formula & theory & Mg-Cl distance (centre to ligand) [Å] & Mg-N distance (centre to ligand) [Å] & intrinsic atomic orbital charge on the central Mg [e] & Bader charge on the central Mg [e] \\
\hline
gaseous MgCl(NiPr2) & PBE0-D3(BJ) & 2.188 & 1.897 & 1.59 & 1.68 \\